Formula & Space group & System & Method & Remark & Result & lab value \\
\hline
TaMoS₄ & P-6m2 & neutral Ta-on-Mo antisite, supercell size: 24 atoms & DFT-LDA & - & density of states within about 0.4 eV of the Fermi energy 0.481 states/eV per atom & - \\
aluminum niobate & F-43m & neutral Al monovacancy, supercell size: 24 atoms & DFT-LDA & - & total spin moment m_s of the cell 3 Bohr magnetons; largest single-site spin moment (m_max) 0.343 Bohr magnetons & - \\
Cd₃STe₂ & Imm2 & neutral Li interstitial defect, 30-atom simulation cell, with respect to the elemental phases & HSE & doubtful: it includes the strain energy of another functional's geometry & E_form 0.09 eV & - \\
CaZn(110) surface & Pm-3m & 10.2 Å thick & HSE & - & density of states within about 0.2 eV of the Fermi energy 0.689 states/eV per atom & - \\
Ag2ZrCl6 & R-3 & (0001) surface, 5.8 Å film & PET-MAD-S 1.6 (machine-learned potential) & - & surface energy 0.02 J m⁻² & - \\
Pt₈Ni(100) surface & I4/mmm & 8.2 Å thick & SevenNet-0 (machine-learned potential) & - & surface energy 1.88 J m⁻² & - \\
hcp nickel & P6₃/mmc & - & GGA-PBEsol & - & cell parameter a 2.443 angstrom; unit-cell parameter c 4.022 angstrom; D_calc 9.379 g cm⁻³; average nearest-neighbor distance ⟨d_NN⟩ 2.443 angstrom; mean separation ⟨d⟩ between nickel and its 12 closest neighbors 2.449 angstrom & a = 2.495, c = 4.048 Å (hcp, 298 K); Ni (fcc, Fm-3m): density = 8.9 g/cm³ (298 K) \\
Lu₂TiO₅(001) surface & Cmcm & 10.3 Å thick & vdW-DF & - & ionization energy 4.52 eV & - \\
PdNi₂Sn₄ & R-3m & neutral Sn self-interstitial, supercell size: 28 atoms & r2SCAN+rVV10 & - & density of states within about 0.4 eV of the Fermi energy 0.326 states/eV per atom & - \\
Sc₄CSeS₂ & I4/mmm & - & GGA-PBEsol & - & θ_D from the mean sound velocity 547.8 K & - \\
KInCl₃ & R3 & - & GGA-PBEsol & - & mean clamped-ion dielectric constant 3.542; directionally averaged long-wavelength refractive index 1.882 & - \\
Y₃AgPd₂Si₂Ge & Amm2 & - & r²SCAN & - & formation energy from the elements -0.88 eV/atom & - \\
digallium pentatelluride & Cmc2₁ & two-dimensional crystal, 1 monolayer & SevenNet-l3i5+D3(BJ) (machine-learned potential) & - & energy of cleavage 0.36 J m⁻² & - \\
CaScSe₂(100) surface & P4/nmm & 6.0 Å thick & vdW-DF3-opt2 & - & density of states within about 0.2 eV of the Fermi energy 0.609 states/eV per atom & - \\
InGaPAs & P-4m2 & - & DD-RSH-CAM & - & computed largest E_g near the Fermi energy 1.210 eV; computed highest occupied to lowest unoccupied eigenvalue gap 1.210 eV & - \\
In₂CrTeO₈(010) surface & Cmmm & 3.4 Å thick & r2SCAN+rVV10 & - & EA 6.12 eV & - \\